Computed values

strontium tin telluride (Sr$_3$SnTe$_4$) [Pmm2, #25]; HLE17; electron effective mass: 0.39 m₀